First-principles data

Task: estimate the GFN1-xTB (tight binding) result for B4SbP3 in P-43m (+2% biaxial strain in the (110) plane).
Answer: V/N 13.5 Å³ per atom

Task: estimate the rVV10 result for PbS in Pnma (on the lattice of SnS).
Answer: highest Γ-point phonon frequency of the simulation cell 256.9 1/cm